Formula  System  Functional  Remark  Result
α-cristobalite SiO2(101) with 4.9 single silanols per nm²  reaction O-Sn(NMe2)3* → O-Sn(NMe2)(NMeCH2)* + HNMe2 (hydrogen transfer between ligands; following O-H* + Sn(NMe2)4 → O-Sn(NMe2)3* + HNMe2; the grafted Sn is bonded to one O of the surface), 1.63 nm² cell  RPBE//r2SCAN+rVV10  not checked against measurements; a lower path may exist  forward activation energy 2.14 eV
reaction Rh(EtCp)(chd)* + O* → Rh(cyclo[C(CHCH3)CHCHCHCH])(chd)* + OH* on Rh(111)  chd: 1,3-cyclohexadiene  optB88-vdW//rev-vdW-DF2  the same calculation in rev-vdW-DF2 missed its lab check  barrier height from the separately adsorbed reactants 1.09 eV